First-principles data

## bare TiN(111), ending in Ti, recoil ejection of N from the surface, N atom 1.14 Å below the topmost atom, with 6 N-Ti bonds to the surface, recoil along the outward surface normal, 0.93 nm² cell, 0 K
r²SCAN molecular dynamics results
remark: not checked against measurements; r2SCAN probably overstates the slab's magnetism
outward kinetic energy of escaped nitrogen (estimated, 9.892 eV recoil): 0.49 eV
outward kinetic energy of escaped nitrogen (estimated, 12.44 eV recoil): 3.14 eV